Computed values

crystal & symmetry & system & method & nearest-neighbor distance averaged over all atoms [Å] & distance from boron to the closest atom in its first coordination shell [Å] & distance from B to its farthest first-shell neighbor [Å] \\
\hline
Nb$_5$B$_6$ & Cmmm & -2.4% biaxial strain parallel to (100), zero out-of-plane strain & r²SCAN & 2.070 & 1.763 & 1.883 \\